DFT results

- gaseous TiF4(OH2), name: aquatetrafluorotitanium: ωB97M-V//ωB97X-D3(BJ) anion relaxation energy, E(relaxed) − E(at neutral geometry), for an anion in loosely bound fragments -1.32 eV
- monoclinic (P21/c) HfO2 with Zr on 50% of the cation sites, with the dopants filling adjacent cation planes in turn, normal to the polar phase's c axis, stress-free, Hf16Zr16O64 cell: DFT-LDA ⟨ε^S⟩, static relative permittivity 18.5, minimum principal static dielectric constant (clamped, constant strain) 15.0, middle eigenvalue of the static dielectric tensor at fixed strain 19.1, greatest principal value of the static relative permittivity tensor at zero strain change 21.2